crystal; space group; functional; formation energy from the elements [eV per atom]
NaLuHf2O6; R3; r²SCAN+rVV10; -3.56
AcRhP; P63/mmc; r²SCAN+rVV10; -1.30
TlCu(CN)₂; P4/mmm; r2SCAN; 0.30
KBa₄BiP₂; Cmcm; r²SCAN+rVV10; -1.04
Pb₂MgWO₆; C2; r2SCAN; -2.09
CsV₂F₆; Imma; r²SCAN+U; -3.19
Fe₃ZnB₂; C2/m; r2SCAN; -0.17
La3WN5; I4/mcm; r²SCAN+rVV10; -1.50